DFT-PBEsol predicts that C at the N position (next to 4 Sc and 2 Y) in Sc4YN5 [C2/m, #12] (x_C = 6.67%) (remark: doubtful) has a net spin magnetic moment per cell of 0.100 μ_B and a largest atomic spin magnetic moment of 0.022 μ_B.
revPBE gives the (11-20) facet of Ta2BP [R-3m, #166] (5.0 Å slab) a density of electronic states g(E) within roughly 0.2 eV on either side of the Fermi level of 0.582 states/eV per atom.
DFT-PBE predicts that Ir substituting for Co (site 2 of 2) in Co4NiSi10 [P-1] (1 in 8) has a substitutional energy of 0.12 eV.
DFT-PBEsol predicts that ScGaAs2 [P3m1] has a highest zone-center phonon frequency of the computed cell of 275.7 cm-1.
PBE+D3(BJ) predicts that an atomically thin sheet of BaZrTe6 [Amm2, #38] (2 monolayers) (remark: doubtful) has an E_vac − EF of 4.42 eV.
PET-OMat-S (machine-learned potential) gives a neutral In-on-As antisite in Pd5InAs [P4/mmm, #123] (28-atom simulation cell, with respect to the elemental phases) a formation energy of 0.91 eV.
DFT-PBEsol gives Li4AlGa3C4 [P-43m] a theoretical density of 4.341 g/cc and an avg. distance from Al to its 4 NNs of 2.102 angstrom.
r2SCAN+rVV10 gives As at the Sn position in Si2GeSn [Pmma, #51] (x_As = 12.5%) (remark: doubtful) a density of electronic states g(E) within roughly 0.4 eV on either side of the Fermi level of 0.126 states/eV per atom.